## anti-K2NiF4-type Ca4Bi2O, (100) facet, film thickness 4.7 Å
DFT (r2SCAN) results
ionization energy: 3.3 eV